Calculated properties

VN in P-6m2, calcium-for-vanadium substitution, Δμ_i ≤ 0 and vacancy E_f ≥ 0 as the only bounds on the rich limits, no limits from other compounds | RPBE on r²SCAN geometries (remark: not checked against measurements; a structure wasn't relaxed in its final electronic state) | dissolution energy of Ca from bulk Ca (V-rich): 4.70 eV | dissolution energy of Ca from bulk Ca (N-rich): 2.76 eV